Calculated properties

Crystal & Space group & Functional & Average of the 6 shortest interatomic distances from the Sn site [angstrom] \\
\hline
Sn6SeTe5 & C2/m & DFT-PBEsol & 3.118 \\
Sn3SeTe2 & C2/c & DFT-r2SCAN & 3.131 \\
SnLa2TiO6 & P21/c & DFT-HSE06 & 2.446 \\
Sn$_4$SSe$_2$Te & C2/m & DFT-r2SCAN & 3.032 \\
Zr$_2$SnS$_6$ & C2/m & r2SCAN+rVV10 & 2.577 \\
W$_2$SnS$_3$Se$_3$ & Cm & r2SCAN+D3(BJ) & 2.618 \\
Sn5STe4 & C2/m & DFT-r2SCAN & 3.133 \\
Sn$_2$STe & Cm & DFT-PBEsol & 3.010 \\
SnPtS$_2$Se$_2$ & Cm & rev-vdW-DF2 & 2.653 \\
CoSn2I6 & C2/m & r2SCAN+rVV10 & 3.159 \\
HfSnO$_4$ & C2/m & DFT-r2SCAN & 2.072 \\